crystal  symmetry  system  functional  result
K3ClI2  P-3m1  (11-20) plane strained biaxially by -2.4%  r2SCAN meta-GGA  lowest optical phonon at the zone centre (negative if imaginary) 46.69 cm⁻¹; mean electronic relative permittivity 2.648; long-wavelength refractive index (mean over directions) 1.627
CoPt2NiV4  Pm  -  SevenNet-0 (machine-learned potential)  lowest optical phonon at the zone centre (negative if imaginary) 76.76 cm⁻¹